Simulation summary

Task: estimate the GGA-PBE result for Pb$_{2}$InNbO$_{6}$ (Amm2).
Answer: hole effective mass m$_{h}$* harmonically averaged over directions 0.733 mₑ

Q: What does GGA-PBEsol give for cubic perovskite BaSnO$_{3}$ (-1% uniaxial strain parallel to [001]) (remark: doubtful)?
A: The hole effective mass m$_{h}$* harmonically averaged over directions is 0.967 mₑ.

Q: What does GGA-PBE give for Sc$_{4}$CdAs$_{4}$S (R3m)?
A: The hole effective mass m$_{h}$* harmonically averaged over directions is 2.152 mₑ.

Task: estimate the DFT-LDA result for Zn5STe4 (R3m).
Answer: hole effective mass m$_{h}$* harmonically averaged over directions 0.190 mₑ

Q: What does mBJ give for GeSi$_{2}$O$_{6}$ (C2) (-0.5% (001) biaxial strain) (remark: doubtful)?
A: The hole effective mass m$_{h}$* harmonically averaged over directions is 4.118 mₑ.

Task: estimate the DFT-LDA result for InAlSeTe (P3m1) (remark: doubtful: the gap is so narrow that the bands may be inverted).
Answer: hole effective mass m$_{h}$* harmonically averaged over directions 0.318 mₑ

Task: estimate the DFT-LDA result for Mg2SnSiN4 (I-4) (-3% biaxial strain in the (100) plane).
Answer: hole effective mass m$_{h}$* harmonically averaged over directions 0.974 mₑ

Q: What does GGA-PBEsol give for Sr$_{3}$ZrSn$_{2}$O$_{9}$ (Cmmm) (-2% (010) biaxial strain)?
A: The hole effective mass m$_{h}$* harmonically averaged over directions is 1.158 mₑ, the energy difference ΔE with respect to the unstrained lattice is 11.43 meV atom⁻¹ and the average in-plane stress (tensile positive) is -6.674 GPa.

Q: What does r²SCAN+D4 give for KLaNBr (R3m) (remark: doubtful)?
A: The hole effective mass m$_{h}$* harmonically averaged over directions is 1.404 mₑ.

Q: What does PBE+D3(BJ) give for Sn$_{4}$Se$_{3}$S$_{5}$ (Cm) (+2.25% biaxial strain in (001), no Poisson relaxation)?
A: The hole effective mass m$_{h}$* harmonically averaged over directions is 0.598 mₑ, the energy difference ΔE with respect to the unstrained lattice is 10.23 meV atom⁻¹ and the average in-plane stress (tensile positive) is 2.977 GPa.

Q: What does DFT-LDA give for rock-salt RbCl (Fm-3m)?
A: The hole effective mass m$_{h}$* harmonically averaged over directions is 1.380 mₑ.

Q: What does PBEsol+D3 give for Ga$_{5}$AlP$_{2}$As$_{4}$ (R3) (under 4 GPa pressure)?
A: The hole effective mass m$_{h}$* harmonically averaged over directions is 0.215 mₑ.

Task: estimate the GGA-PBE result for Cu$_{2}$InGaO$_{4}$ (P$\bar{3}$m1) (under uniaxial strain of +2% in the [0001] direction, other dimensions fixed) (remark: doubtful: the gap is so narrow that the bands may be inverted).
Answer: hole effective mass m$_{h}$* harmonically averaged over directions 2.396 mₑ

Q: What does r²SCAN give for YScInN$_{3}$ (Cm) (strained +4.5% in shear between [001] and [010])?
A: The hole effective mass m$_{h}$* harmonically averaged over directions is 0.482 mₑ, the energy difference ΔE with respect to the unstrained lattice is 9.945 meV atom⁻¹ and the shear stress component is 5.437 GPa.

Q: What does DFT-LDA give for SrAl2ZrO6 (I-42m)?
A: The hole effective mass m$_{h}$* harmonically averaged over directions is 0.981 mₑ.

Q: What does DFT-LDA give for Sr$_{2}$ScTaO$_{6}$ (P4/mmm) (remark: doubtful)?
A: The hole effective mass m$_{h}$* harmonically averaged over directions is 1.380 mₑ.